First-principles data

r2SCAN meta-GGA run on In2Sc6ON (Fm-3m, #225) finished: electric field gradient Vzz at Sc = -4.54 ×10²¹ V/m², Sc-site field-gradient asymmetry parameter = 0.00, magnitude of the Sc quadrupole coupling constant = 24.1 MHz, maximum scandium nuclear quadrupole resonance (NQR) frequency = 5.17 MHz, electric field gradient Vzz at In = 0.00 ×10²¹ V/m², electric field gradient Vzz at O = 0.00 ×10²¹ V/m²
r2SCAN meta-GGA run on ZnCuRuMg (Pmmm, #47) finished: electric field gradient Vzz at Mg = 1.93 ×10²¹ V/m², Mg-site field-gradient asymmetry parameter = 0.07, magnitude of the Mg quadrupole coupling constant = 9.29 MHz, maximum magnesium nuclear quadrupole resonance (NQR) frequency = 2.78 MHz, electric field gradient Vzz at Ru = 1.53 ×10²¹ V/m², Ru-site field-gradient asymmetry parameter = 0.85
r²SCAN+rVV10 run on Na2RbTe4 (C2/c, #15) finished: electric field gradient Vzz at Rb = -3.03 ×10²¹ V/m², Rb-site field-gradient asymmetry parameter = 0.26, magnitude of the Rb quadrupole coupling constant = 9.79 MHz, maximum rubidium nuclear quadrupole resonance (NQR) frequency = 4.95 MHz, electric field gradient Vzz at Na = -0.54 ×10²¹ V/m², Na-site field-gradient asymmetry parameter = 0.76
r2SCAN meta-GGA run on Al4Zn3Ag (C2/m, #12) finished: electric field gradient Vzz at Ag = 3.19 ×10²¹ V/m², Ag-site field-gradient asymmetry parameter = 0.07